Computed values

Li2EuGeS4 (I-42m) / BEEF-vdW / magnetization M: 0.9 μB per atom
tetragonal iron hemiboride (I4/mcm) / revTPSS / magnetization M: 1.3 μB per atom [experiment: saturation moment per atom = 1.27 μB (extrapolated to 0 K)]